We ran PET-OMat-S (machine-learned potential) on Sc2ZrAl6 (P6/mmm) and found that its Voigt–Reuss–Hill shear modulus is 63.74 GPa, its Hill Young's modulus EH is 155.1 GPa, its elastic tensor component C11 is 176.0 GPa, its elastic tensor component C12 is 56.94 GPa, its elastic tensor component C13 is 51.42 GPa and its elastic tensor component C33 is 151.4 GPa.

When ScZrP2 (I41/amd) is calculated with PET-OMAD-S (machine-learned potential), the Voigt–Reuss–Hill shear modulus is 66.68 GPa, the Hill Young's modulus EH is 169.1 GPa, the elastic tensor component C11 is 305.9 GPa, the elastic tensor component C12 is 31.10 GPa, the elastic tensor component C13 is 30.92 GPa and the elastic tensor component C33 is 294.0 GPa.

When Cs3TeO3F3 (R3) is calculated with SevenNet-l3i5 (machine-learned potential), the Voigt–Reuss–Hill shear modulus is 9.86 GPa, the Hill Young's modulus EH is 26.47 GPa, the elastic tensor component C11 is 40.38 GPa, the elastic tensor component C12 is 20.95 GPa, the elastic tensor component C13 is 23.89 GPa and the elastic tensor component C33 is 33.91 GPa.

When PtPb2 (Fm-3m) is calculated with MACE-MPA-0 (machine-learned potential), the Voigt–Reuss–Hill shear modulus is 19.59 GPa, the Hill Young's modulus EH is 52.82 GPa, the elastic tensor component C11 is 106.3 GPa, the elastic tensor component C12 is 33.82 GPa, the elastic tensor component C44 is 12.65 GPa and the polycrystalline Poisson's ratio ν (Hill average) is 0.348.

When AgCuAl2 (Pmm2) is calculated with PET-OMAD-S (machine-learned potential), the Voigt–Reuss–Hill shear modulus is 18.42 GPa, the Hill Young's modulus EH is 52.21 GPa, the polycrystalline Poisson's ratio ν (Hill average) is 0.417, the polycrystalline longitudinal sound velocity is 4.507 km/s, the isotropic aggregate VS is 1.697 km/s and the elastic Debye temperature θD is 234.4 K.

When Nb3Ti2Mo4 (P-3m1) is calculated with MACE-MPA-0 (machine-learned potential), the Voigt–Reuss–Hill shear modulus is 49.39 GPa, the Hill Young's modulus EH is 136.3 GPa, the elastic tensor component C11 is 257.1 GPa, the elastic tensor component C12 is 143.9 GPa, the elastic tensor component C13 is 167.1 GPa and the elastic tensor component C33 is 237.3 GPa.

We ran MACE-MPA-0 (machine-learned potential) on GaBiTeSe (Cm) and found that its Voigt–Reuss–Hill shear modulus is 13.54 GPa, its Hill Young's modulus EH is 34.74 GPa, its maximum phonon frequency at Γ (simulation cell) is 118.2 cm-1, its ΔE_mix vs. R-3m GaBiTe2 and R-3m GaBiSe2 is 8.877 meV per atom, its polycrystalline Poisson's ratio ν (Hill average) is 0.283 and its polycrystalline longitudinal sound velocity is 2.574 km/s.

We ran PBEsol on Ga3AlP3Sb (R3m) and found that its Voigt–Reuss–Hill shear modulus is 40.88 GPa, its Hill Young's modulus EH is 103.1 GPa, its elastic tensor component C11 is 129.2 GPa, its elastic tensor component C12 is 43.95 GPa, its elastic tensor component C13 is 36.86 GPa and its elastic tensor component C33 is 152.2 GPa.

We ran Stillinger-Weber (force field) on ordered Hg0.5Zn0.5Se (Pna2_1) and found that its Voigt–Reuss–Hill shear modulus is 22.67 GPa, its Hill Young's modulus EH is 60.15 GPa, its maximum phonon frequency at Γ (simulation cell) is 316.3 cm-1, its polycrystalline Poisson's ratio ν (Hill average) is 0.327, its polycrystalline longitudinal sound velocity is 3.561 km/s and its isotropic aggregate VS is 1.806 km/s.

When In4GaAs4P (Imm2) is calculated with PBEsol, the Voigt–Reuss–Hill shear modulus is 29.94 GPa, the Hill Young's modulus EH is 76.92 GPa, the maximum phonon frequency at Γ (simulation cell) is 311.9 cm-1, the ΔE_mix vs. Imm2 Ga5As4P and Imm2 In5As4P is 13.87 meV per atom, the polycrystalline Poisson's ratio ν (Hill average) is 0.285 and the Vickers hardness (empirical model) is 4.521 GPa.

We ran PET-MAD-S 1.6 (machine-learned potential) on TaRuCu2 (I4/mmm) and found that its Voigt–Reuss–Hill shear modulus is 51.63 GPa, its Hill Young's modulus EH is 142.0 GPa, its elastic tensor component C11 is 266.2 GPa, its elastic tensor component C12 is 258.6 GPa, its elastic tensor component C13 is 117.3 GPa and its elastic tensor component C33 is 238.6 GPa.

We ran PET-MAD-S 1.6 (machine-learned potential) on Sc2SbSe (R3m) and found that its Voigt–Reuss–Hill shear modulus is 41.56 GPa, its Hill Young's modulus EH is 104.8 GPa, its elastic tensor component C11 is 122.9 GPa, its elastic tensor component C12 is 35.89 GPa, its elastic tensor component C13 is 52.44 GPa and its elastic tensor component C33 is 135.9 GPa.

We ran MACE-MPA-0 (machine-learned potential) on LiBa2SbO (P4/mmm) and found that its Voigt–Reuss–Hill shear modulus is 23.98 GPa, its Hill Young's modulus EH is 59.01 GPa, its elastic tensor component C11 is 73.98 GPa, its elastic tensor component C12 is 18.92 GPa, its elastic tensor component C13 is 27.49 GPa and its elastic tensor component C33 is 41.29 GPa.

We ran PET-OMat-S (machine-learned potential) on Be2Cd3Te5 (I-4m2) and found that its Voigt–Reuss–Hill shear modulus is 18.65 GPa, its Hill Young's modulus EH is 48.83 GPa, its elastic tensor component C11 is 69.44 GPa, its elastic tensor component C12 is 20.66 GPa, its elastic tensor component C13 is 35.10 GPa and its elastic tensor component C33 is 64.65 GPa.

We ran PET-OMat-S (machine-learned potential) on GaAl2Bi3 (Imm2) and found that its Voigt–Reuss–Hill shear modulus is 20.89 GPa, its Hill Young's modulus EH is 52.50 GPa, its polycrystalline Poisson's ratio ν (Hill average) is 0.256, its polycrystalline longitudinal sound velocity is 3.217 km/s, its isotropic aggregate VS is 1.841 km/s and its elastic Debye temperature θD is 188.6 K.

We ran SevenNet-0 (machine-learned potential) on Ba3MgO (Pm-3m) and found that its Voigt–Reuss–Hill shear modulus is 11.98 GPa, its Hill Young's modulus EH is 32.27 GPa, its elastic tensor component C11 is 47.90 GPa, its elastic tensor component C12 is 28.51 GPa, its elastic tensor component C44 is 13.81 GPa and its polycrystalline Poisson's ratio ν (Hill average) is 0.346.